## alpha-quartz SiO₂, complex of a Zr-for-Si substitution and interstitial Cu, charge 0, spin 1/2, about C1 symmetry, nucleus: Cu with 3 O at 2.13 to 2.44 Å and 1 Zr at 2.61 Å, part of the defect and with the most spin
HSE06 results
remark: transition-metal guests' couplings missed their lab check; this charge is never the stable one; the orbital term is left out, and may be large
axial ⁶³Cu hyperfine coupling b (A∥ = a + 2b): 27.7 MHz

## BN (F-43m), Cu on B's site, charge -1, spin 1/2, about Cs symmetry, nucleus: Cu with 4 N at 1.81 to 1.82 Å, part of the defect and with the most spin
HSE06 results
remark: transition-metal guests' couplings missed their lab check; the orbital term is left out, and may be large
axial ⁶³Cu hyperfine coupling b (A∥ = a + 2b): -174 MHz

## α-Al2O3 (R-3c), Ca on Al's site next to interstitial Cu, charge +1, spin 1/2, about C1 symmetry, nucleus: Cu with 6 O at 1.86 to 2.03 Å and 2 Al at 2.23 to 2.27 Å, part of the defect and with the most spin
PBEsol on HSE06 geometries results
remark: transition-metal guests' couplings missed their lab check; the orbital term is left out, and may be large
axial ⁶³Cu hyperfine coupling b (A∥ = a + 2b): 226 MHz

## 3C-SiC (F4̄3m, no. 216), Cu-for-Si substitution, 3C polytype, charge -2, spin 1/2, about C1 symmetry, nucleus: Cu with 4 C at 2.01 to 2.04 Å, part of the defect and with the most spin
HSE06 results
remark: transition-metal guests' couplings missed their lab check; the orbital term is left out, and may be large
axial ⁶³Cu hyperfine coupling b (A∥ = a + 2b): -132 MHz